Computed values

InGaZnO4 with an amorphous structure, Ga atom (bonded to 4 O at 1.83 to 1.87 Å), pristine, quenched model 1 | LAK on r2SCAN geometries (remark: such values missed their lab check; a learned potential made the glass) | quadrupole coupling C_Q of ⁷¹Ga -7.3 MHz